Computed values

1. wurtzite beryllium monosulfide (space group P63mc, #186), at a pressure of 20 GPa: GGA-PBE change in volume -14.69 %
2. Mg2ZnO3 (space group P-3m1, #164), uniaxial strain ε = +2% along [0001]: HSE06@PBE theoretical smallest direct gap 4.632 eV
3. Fe5Co4Ni (space group P4/mmm, #123): MACE-MPA-0 (machine-learned potential) elastic constant C44 137.6 GPa, Poisson's ratio (Hill average) 0.298, longitudinal speed of sound in a polycrystal 6.284 km/s, transverse speed of sound in a polycrystal 3.371 km/s, elastic Debye temperature 493.8 K
4. titanium orthosilicate (TiSiO4) (space group Cmmm, #65): revPBE (remark: without LO-TO splitting) highest zone-center phonon 820 cm-1
5. LuTaS4 (space group P-4m2, #115): GGA-PBEsol volume 19.8 Å³/atom
6. ordered Sn0.1Ge0.6Si0.3 (space group Cm, #8): MACE-MPA-0 (machine-learned potential) formation energy 0.03 eV/atom
7. Hf2ZrNbN4 (space group Cmmm), -4.5% uniaxial strain along [001], other dimensions held: r²SCAN mean distance to the nearest neighbour 2.204 Å, shortest distance from N to its first shell of neighbours 2.202 Å, longest distance from N to its first shell of neighbours 2.261 Å
8. Ba2AgSb (space group Fm-3m, #225), +3% (001) biaxial strain: GGA-PBEsol lowest optical phonon at the zone centre (negative if imaginary) 47.50 cm⁻¹
9. PdNiGe (space group P4/nmm, #129), +3% (001) biaxial strain: PW91 theoretical band gap 0.00 eV
10. Ti3C2Al MAX phase: GGA-PBEsol volume 12.4 Å³/atom
11. InAlO3 (space group R32, #155): PBE0 theoretical smallest direct gap 4.969 eV
12. La2Si2O7 (space group P21/m), +0.5% biaxial strain in the (001) plane: r²SCAN lattice constant a 5.155 Å, lattice constant b 8.720 Å, lattice constant c 7.573 Å, density 4.513 g/cm³, mean distance to the nearest neighbour 1.759 Å, shortest distance from Si to its first shell of neighbours 1.607 Å [measured: unstrained La2Si2O7 (monoclinic, P21/c): density = 4.85 g/cm³]